Simulation summary

Calculations on CuLi2Rb3Sb2 (No. 166) with r2SCAN+rVV10 yield a volume of 30.0 Å³/atom.